orthorhombic SnS (Pnma), scheme: MBD-FI, parts: layers
functional: HSE06 without dispersion (on r2SCAN+rVV10's structures)
exfoliation energy in HSE06 without a dispersion term: 10.6 meV/Å²

Bi$_2$MnTe$_4$ (R$\bar{3}$m), scheme: MBD-FI, parts: layers
functional: HSE06 without dispersion (on r2SCAN+rVV10's structures)
exfoliation energy in HSE06 without a dispersion term: 1.1 meV/Å²

SiSeS (P2$_1$/c), scheme: MBD-FI, parts: layers
functional: the tool for HSE06 with many-body dispersion
exfoliation energy in HSE06 without a dispersion term: -3.5 meV/Å²

PdSeS (P212121), scheme: MBD-FI, parts: layers
functional: the tool for HSE06 with many-body dispersion
exfoliation energy in HSE06 without a dispersion term: -4.5 meV/Å²